Calculated properties

La12InSn3 [P4/mmm, no. 123] / r2SCAN meta-GGA / volume per atom 32 Å^3/atom
K2NdTmS4 [P2/m, no. 10] / r2SCAN+rVV10 shifted to the HSE06 gap / static refractive index n(0) 2.17 / high-frequency dielectric constant ε_∞ 4.69 / n at 589 nm 2.27 / birefringence Δn at long wavelengths 0.114 / birefringence Δn at 589 nm 0.145 / V-number 15
Sc2Ir5GaSi2 [P4/mbm, no. 127] / r2SCAN meta-GGA / incompressibility 222 GPa
Y3Co2Ge4 [C2/m, no. 12] / r2SCAN meta-GGA / nearest-neighbour Co–Ge distance 2.35 Å / nearest-neighbour Y–Co distance 2.91 Å / nearest-neighbour Y–Ge distance 2.97 Å
CsMnSe2 [Immm, no. 71] / r2SCAN+rVV10 / volume per atom 32 Å^3/atom
Ce2Pb3Bi3 [Pmmm, no. 47] / r2SCAN+rVV10 / magnetic moment 0.0 μB/atom
Sr2YBiO6 [R-3, no. 148] / r2SCAN meta-GGA / m_h* (ab plane) 2.8 m0 / c-axis hole mass m_h,c 2.4 m0
Bi2CdZrO6 [R3] / r2SCAN shifted to the HSE06 gap with spin–orbit coupling / photon energy at which the direct absorption coefficient reaches 1 μm⁻¹ 3.79 eV / calculated excess of the optical onset over the energy gap 0.11 eV / photon energy at which the direct absorption coefficient reaches 10 μm⁻¹ 3.86 eV / direct-transition absorption coefficient α(589 nm) 0.00 per μm / photovoltaic efficiency limit of a 0.5 μm film from direct optical transitions 0.3 %
La2Pt4Zn5 [Fmmm, no. 69] / r2SCAN meta-GGA / La 5d electron count per atom (filled states) 2.4 / La 5d-band center vs. E_F (occupied states) -2.66 eV / La 4f electron count per atom (filled states) 0.2 / La 4f-band center vs. E_F (occupied states) -2.30 eV / Pt 5d electron count per atom (filled states) 9.2 / Pt 5d-band center vs. E_F (occupied states) -3.20 eV
C12H10N4O3 [P-1] / r2SCAN with spin–orbit coupling / band gap E_g including spin-orbit coupling (r2SCAN) 1.99 eV
WTe3O12 [P2, no. 3] / r2SCAN meta-GGA / volume per atom 13 Å^3/atom
Ca3Pt3Tl2Pb [Amm2, no. 38] / r2SCAN meta-GGA / Pt 5d electron count per atom (filled states) 9.3 / Pt 5d-band center vs. E_F (occupied states) -2.91 eV / Tl 6s electron count per atom (filled states) 1.6 / Tl 6s-band center vs. E_F (occupied states) -6.74 eV / Tl 6p electron count per atom (filled states) 2.3 / Tl 6p-band center vs. E_F (occupied states) -2.62 eV